NbMnGa2 [P4/mmm] / r2SCAN / mean Bader charge on niobium atoms 0.66 e / mean Bader charge on manganese atoms 0.28 e / mean Bader charge on gallium atoms -0.47 e
BaAgTaS₄ [P2₁/m] / r2SCAN+rVV10 / mean Bader charge on silver atoms 0.44 e / mean Bader charge on barium atoms 1.53 e / mean Bader charge on tantalum atoms 2.04 e / mean Bader charge on sulfur atoms -1.00 e
MoPt₆Ga [P4/mmm] / r2SCAN / mean Bader charge on molybdenum atoms 1.29 e / mean Bader charge on platinum atoms -0.37 e / mean Bader charge on gallium atoms 0.93 e
LaY₂As₃ [P3̄m1] / r2SCAN+rVV10 / mean Bader charge on lanthanum atoms 1.65 e / mean Bader charge on yttrium atoms 1.83 e / mean Bader charge on arsenic atoms -1.77 e
AlI4 [P-1] / r2SCAN+rVV10 / mean Bader charge on aluminum atoms 2.17 e / mean Bader charge on iodine atoms -0.54 e
YPd6Al [P4/mmm] / r2SCAN / mean Bader charge on yttrium atoms 1.73 e / mean Bader charge on palladium atoms -0.57 e / mean Bader charge on aluminum atoms 1.68 e
Mg₂Ni₃In₂ [R3m] / r2SCAN / mean Bader charge on magnesium atoms 1.57 e / mean Bader charge on nickel atoms -0.95 e / mean Bader charge on indium atoms -0.15 e
TlAlSe₂ [C2/c] / r2SCAN+rVV10 / mean Bader charge on thallium atoms 0.62 e / mean Bader charge on aluminum atoms 2.23 e / mean Bader charge on selenium atoms -1.42 e